compound, symmetry, case, functional, remark, result
Ti2CN, I41/amd, "Ge(N) center, chemically ordered alloy", PBEsol on r2SCAN geometries, not checked against measurements, solution energy of Ge relative to bulk Ge and N2 6.32 eV
additional Co atom in phosphosilicate glass (PSG) containing one P atom for every eight Si atoms, -, "charge state -1, EF at midgap, averaged over the lowest-energy site of each cell", HSE06 on r2SCAN geometries, not checked against measurements; the glass is a bond-switching model, solution energy relative to a free Co atom 0.27 eV
zinc interstitial in amorphous Ta40W35Si25, -, "atom relaxed after insertion at the largest voids, unweighted mean over sites", r2SCAN meta-GGA, not checked against measurements; a learned potential made the glass; the glass settled further at some sites, solution energy referenced to bulk Zn 0.78 eV
V atom inserted into amorphous TaB2, -, "atom relaxed after insertion at the largest voids, unweighted mean over sites", PBEsol on r2SCAN geometries, not checked against measurements; a learned potential made the glass, solution energy referenced to bulk V -0.96 eV
ruthenium interstitial in amorphous WO3, -, "charge state +1, EF at midgap, averaged over the lowest-energy site of each cell", DD-PBE0 on r2SCAN geometries, not checked against measurements; a learned potential made the glass; charge or spin leaves the guest in some cells; an electronic state is unsure; the glass settled further in some cells; this method may prefer other sites, solution energy relative to a free Ru atom -5.56 eV
HfN, Fm-3m, In(i) center, PBEsol on r2SCAN geometries, not checked against measurements; it pushes an atom of N off its site, solution energy of In relative to bulk In 13.06 eV
WN, Pm-3m, "Y(W) center, Δμi ≤ 0 and vacancy E_f ≥ 0 as the only bounds on the rich limits, no limits from other compounds", PBEsol on r2SCAN geometries, not checked against measurements, "solution energy of Y under W-rich conditions, relative to bulk Y 1.28 eV; solution energy of Y under N-rich conditions, relative to bulk Y 0.19 eV"
WSi2, I4/mmm, "Sc(Si) center, Δμi ≤ 0 and vacancy E_f ≥ 0 as the only bounds on the rich limits, no limits from other compounds", RPBE on r2SCAN geometries, not checked against measurements; may not be converged with the cell's size, "solution energy of Sc under W-rich conditions, relative to bulk Sc 0.78 eV; solution energy of Sc under Si-rich conditions, relative to bulk Sc 1.24 eV"